DFT results

Calculations on InCrHf2 (P4/mmm, #123) with PET-OMat-S (machine-learned potential) yield a lowest optical phonon frequency at Γ (imaginary shown as negative) of 74.22 cm⁻¹.
With r2SCAN meta-GGA, we obtain for the (100) surface of CeNiSb2 (P4/nmm) (13.0 Å film) (remark: doubtful: it includes the strain energy of another functional's geometry) a surface energy per unit area of 0.96 J m⁻².
Calculations on the (110) facet of BiInRh (F-43m, #216) (16.0 Å slab) with DFT (PBEsol) yield a vacuum work function of 4.37 eV.
With r2SCAN+rVV10, we obtain for the (100) facet of Cr4V5 (I4/mmm, #139) (8.7 Å slab) an electronic DOS in a window of about ±0.2 eV centered on the Fermi energy of 1.123 states/eV per atom.
Calculations on a neutral vacant Ni site (Va_{Ni}) in D019 AlNi3 (24-atom simulation cell) with TM (remark: doubtful) yield a total spin magnetic moment of the cell of 3.218 Bohr magnetons.
With r2SCAN meta-GGA, we obtain for a neutral vacant Cr site (Va_{Cr}) in ZrTi2CrN4 (I4/mmm, #139) (32-atom simulation cell) an electronic DOS in a window of about ±0.4 eV centered on the Fermi energy of 0.329 states/eV per atom, a spin polarization P close to the Fermi level of 7.52 %, a total spin magnetic moment of the cell of 8.615 Bohr magnetons and a largest single-site spin moment (m_max) of 2.858 Bohr magnetons.
With DFT (PBEsol), we obtain for the (10-11) surface of FeCo4 (P-3m1) (8.5 Å film) a surface energy per unit area of 2.81 J m⁻².
With DFT (PBEsol), we obtain for Cd substituting for Cu in ZrAuCu (P-6m2) (1 in 12) a substitutional energy of 0.07 eV.
Calculations on Ca2SnSiO6 (C2/m) with mBEEF (remark: doubtful: it includes the strain energy of another functional's geometry) yield a ΔEf of -2.65 eV per atom.
Calculations on Ni4Ru (I4/m, #87) with r2SCAN meta-GGA yield an electronic DOS in a window of about ±0.4 eV centered on the Fermi energy of 1.492 states/eV per atom.
Calculations on a Ta dopant on a Ge site (Ta_{Ge}) in Ti5Ge3 (P63/mcm, #193) (1 of 12 replaced) with MACE-MPA-0 (machine-learned potential) yield a substitutional energy of 2.67 eV.
Calculations on Rb2BaCd2S4 (C2/m) with r2SCAN meta-GGA (remark: doubtful) yield an orientationally averaged effective hole mass (harmonic average) of 1.373 mₑ.